Simulation summary

| crystal | space group | system | functional | remark | incompressibility [GPa] | experiment |
|---|---|---|---|---|---|---|
| TiNi4 | R-3m, #166 | - | PET-OMat-S (machine-learned potential) | - | 167 | - |
| CaSe2O5 | C2/c, #15 | - | MACE-MPA-0+D3(BJ) (machine-learned potential) | - | 34 | - |
| MgScHf | I4mm, #107 | - | MACE-MPA-0 (machine-learned potential) | - | 64 | - |
| WAlO4 | Cmmm | - | DFT (PBEsol) | - | 254 | - |
| Li2SiSeO6 | R3 | on the lattice of Li2SiTeO6 | DFT (PBEsol) | - | 67 | - |
| Li2GeO3 | Cc, #9 | - | rigid-ion Morse (force field) | - | 66 | - |
| Y4ZrN5 | I4/m | - | DFT (PBEsol) | - | 190 | - |
| FeCoNi4Zn2C2 | I4/mmm, #139 | - | PET-OMat-S (machine-learned potential) | - | 205 | - |
| CuAlS2 | P4_2/m, #84 | constrained to the CuAlSe2 lattice | PET-OMat-S (machine-learned potential) | - | 5 | unstrained CuAlS2 (chalcopyrite, I-42d): bulk modulus = 94 GPa |
| SrLaRu2Ge2 | P4mm | - | HISS | - | 51 | - |
| CaCu2O3 | Cmmm | - | MACE-MPA-0 (machine-learned potential) | - | 102 | - |
| Mg2Sb2O7 | C2/m | - | SevenNet-0 (machine-learned potential) | - | 83 | - |
| Lu2RuIr | Fm-3m | on the lattice of Sc2RuIr | MACE-MPA-0 (machine-learned potential) | - | 225 | - |
| Zr2CoSb | P2_1/m, #11 | - | DFT (PBEsol) | - | 132 | - |
| pyrite PdSe2 | - | - | BEEF-vdW | - | 73 | - |
| BaAu3Ni2 | P6/mmm, #191 | - | PET-OMat-S (machine-learned potential) | - | 93 | - |
| LaPbO2Br | I4mm, #107 | - | SevenNet-l3i5+D3(BJ) (machine-learned potential) | - | 33 | - |
| CaTlO6I | P312, #149 | - | DFT (PBEsol) | - | 89 | - |
| CdTi2Mo | P4/mmm | - | PET-MAD-S 1.6 (machine-learned potential) | - | 112 | - |
| NaErTe2 | R-3m, #166 | - | MACE-MPA-0 (machine-learned potential) | - | 29 | - |
| BaSrMgH6 | P3m1, #156 | - | PET-MAD-S 1.6 (machine-learned potential) | - | 45 | - |
| MnFe4PdCo2 | Pmmm, #47 | - | MACE-MPA-0 (machine-learned potential) | - | 163 | - |
| Mn2In | Cmcm, #63 | - | r2SCAN meta-GGA | not the ground state; doubtful: it relaxed to a cell whose proportions differ from the given one's by over 8% | 70 | - |
| CuHgAlSe3 | Cm | - | SevenNet-l3i5 (machine-learned potential) | - | 54 | - |
| Cr3As | Pm-3n, #223 | - | MACE-MPA-0 (machine-learned potential) | - | 222 | - |
| HfGeSe4 | I4_1/a, #88 | - | SevenNet-l3i5 (machine-learned potential) | - | 71 | - |
| CoAuCuSn3 | P-3m1 | - | MACE-MPA-0 (machine-learned potential) | - | 87 | - |
| K2HgSnSe4 | I-42m, #121 | - | DFT-LDA | - | 28 | - |
| MgHg3Te4 | P-43m, #215 | - | r2SCAN meta-GGA | - | 39 | - |
| MoPtAu | Cmmm | on the lattice of MoPdPt | EAM (force field) | - | 219 | - |
| W2Cr3N5 | P-6m2, #187 | - | PET-OMat-S (machine-learned potential) | - | 189 | - |
| CaSn2 | R-3m, #166 | - | PET-MAD-S 1.6 (machine-learned potential) | - | 39 | - |